DFT results

Formula, Symmetry, Functional, Nearest-neighbour bond length d(In–Ga) [Å], Nearest-neighbour bond length d(Sr–Ga) [Å]
Ga2In5Sr, "Immm, #71", r²SCAN, 2.68, 3.28